* Cd₅ZnSTe₅ (P3m1), neutral V_Cd (site 4 of 5), 36-atom supercell, elemental reference states: r²SCAN defect formation enthalpy ΔH_f 3.3 eV
* Ba₂ZrRuO₆ (Fm3̄m), neutral V_O, 30-atom supercell, elemental reference states: PBEsol defect formation enthalpy ΔH_f 4.7 eV
* Ti2MnIr2CuGa2 (P-4m2), neutral Ti-on-Cu antisite, 32-atom cell, from the pure elements: r²SCAN defect formation enthalpy ΔH_f -0.3 eV
* Ag₂SnBiTe₄ (P2/m), neutral Ag_Sn, 32-atom supercell, elemental reference states: PBEsol defect formation enthalpy ΔH_f 1.0 eV
* YTa₂N₄ (Cmcm), neutral Cᵢ, 42-atom supercell, elemental reference states: r²SCAN defect formation enthalpy ΔH_f 2.7 eV
* MgSc2Hf (P4/mmm), neutral Sc vacancy, 48-atom cell, from the pure elements: mBEEF (remark: doubtful: it includes the strain energy of another functional's geometry) defect formation enthalpy ΔH_f 2.0 eV
* Sr2MnS2F2 (P-4m2), neutral Sr-on-Mn antisite, 28-atom cell, from the pure elements: PBEsol defect formation enthalpy ΔH_f -1.1 eV
* Ti₁₀PtSb₅ (I422), neutral Ti_Sb (next to 2 Pt and 8 Ti), 32-atom supercell, elemental reference states: PBEsol defect formation enthalpy ΔH_f 1.1 eV
* RbKAuSb (Ama2), neutral K-on-Au antisite, 32-atom cell, from the pure elements: r²SCAN+D3(BJ) defect formation enthalpy ΔH_f 0.8 eV
* CaYSc₂Se₄ (P2/m), neutral Y_Ca, 32-atom supercell, elemental reference states: r²SCAN+SOC (remark: doubtful: it includes the strain energy of another functional's geometry) defect formation enthalpy ΔH_f 0.5 eV
* Sn3Ge7 (Imm2), neutral Ge vacancy (site 3 of 7), 30-atom cell, Sn-rich: r²SCAN+SOC (remark: doubtful: it includes the strain energy of another functional's geometry) defect formation enthalpy ΔH_f 2.7 eV
* Al₄N₃P (Cmc2₁), neutral V_N (site 2 of 2), 48-atom supercell, elemental reference states: HSE06 defect formation enthalpy ΔH_f 4.6 eV
* NbS₂F₂ (P1̄), neutral V_F (site 1 of 2), 30-atom supercell, elemental reference states: HSE06+D3(BJ) (remark: doubtful: it includes the strain energy of another functional's geometry) defect formation enthalpy ΔH_f 4.8 eV
* CoAl₆Si₂ (P31m), neutral Al_Si, 27-atom supercell, elemental reference states: SCAN+rVV10 defect formation enthalpy ΔH_f 0.3 eV
* La₅Sn₃Cl (P6₃/mcm), neutral V_Sn, 36-atom supercell, elemental reference states: r²SCAN defect formation enthalpy ΔH_f 3.4 eV
* Ta₃Mo₂Cr₃N₄ (P4mm), neutral V_Ta (site 3 of 3), 48-atom supercell, elemental reference states: r²SCAN (remark: doubtful) defect formation enthalpy ΔH_f 3.4 eV
* Hf₆NiTe₂ (P31m), neutral V_Hf (11-fold site), 27-atom supercell, elemental reference states: HSE06 (remark: doubtful: it includes the strain energy of another functional's geometry) defect formation enthalpy ΔH_f 1.4 eV
* MgCd2Te3 (P3m1), neutral Cd vacancy (site 4 of 4), 36-atom cell, from the pure elements: r²SCAN defect formation enthalpy ΔH_f 3.1 eV
* Mg₃ZrIr₄ (P4/mmm), neutral Zr_Mg (site 1 of 3), 32-atom supercell, elemental reference states: OFR2 (remark: doubtful: it includes the strain energy of another functional's geometry) defect formation enthalpy ΔH_f -2.0 eV
* W2TiMoSe8 (Pmm2), neutral Se interstitial, 24-atom cell, from the pure elements: HSE06 (remark: doubtful: it includes the strain energy of another functional's geometry) defect formation enthalpy ΔH_f 3.0 eV
* ZrTi₄VN₆ (P1), neutral v_N (next to 5 Ti and 1 V), 36-atom supercell, elemental reference states: PBEsol defect formation enthalpy ΔH_f 2.6 eV
* Ta₂Nb₂MoSe₁₀ (R3m), neutral V_Se (site 8 of 10), 45-atom supercell, elemental reference states: r²SCAN+D3(BJ)-ATM (remark: doubtful: it includes the strain energy of another functional's geometry) defect formation enthalpy ΔH_f 2.5 eV
* UPS (P4/nmm), neutral P_S, 24-atom supercell, elemental reference states: LDA (remark: doubtful: it includes the strain energy of another functional's geometry) defect formation enthalpy ΔH_f 1.2 eV
* In3Ga5Se6S2 (Pm), neutral S vacancy (next to 3 Ga), 32-atom cell, from the pure elements: LDA (remark: doubtful: it includes the strain energy of another functional's geometry) defect formation enthalpy ΔH_f 3.1 eV
* V₂WFe (Fm3̄m), neutral v_W, 32-atom supercell, elemental reference states: PBEsol defect formation enthalpy ΔH_f 1.7 eV
* Ag₂Cu₃NiSn₂ (Pm), neutral Cu_Ag (next to 2 Ag, 6 Cu and 4 Sn), 32-atom supercell, elemental reference states: r²SCAN+rVV10 (remark: doubtful: it includes the strain energy of another functional's geometry) defect formation enthalpy ΔH_f -0.2 eV
* YbSi3 (I4/mmm), neutral H interstitial, 64-atom cell, Yb-rich: r²SCAN defect formation enthalpy ΔH_f 0.9 eV
* BrCl (Cmcm), neutral V_Br, 32-site supercell, μ_Br at the Br-rich limit: PET-OMat-S+D3(BJ) (machine-learned potential) defect formation enthalpy ΔH_f 0.9 eV
* Y5Au2Sb (I4/mcm), neutral Sb vacancy, 32-atom cell, from the pure elements: SCAN+rVV10 (remark: doubtful: it includes the strain energy of another functional's geometry) defect formation enthalpy ΔH_f 3.9 eV
* TaWMoSe₆ (Cm), neutral V_Se (site 1 of 6), 27-atom supercell, elemental reference states: PET-MAD-S 1.6 (machine-learned potential) (remark: doubtful: it includes the strain energy of another functional's geometry) defect formation enthalpy ΔH_f 3.1 eV
* IrZnGa4 (I4/mcm), neutral H interstitial, 24-atom cell, from the pure elements: HSE06 (remark: doubtful: it includes the strain energy of another functional's geometry) defect formation enthalpy ΔH_f 0.3 eV
* Sn₂Ge₃SeTe₄ (Cm), neutral V_Te (site 3 of 4), 30-atom supercell, elemental reference states: optPBE-vdW (remark: doubtful: it includes the strain energy of another functional's geometry) defect formation enthalpy ΔH_f 1.7 eV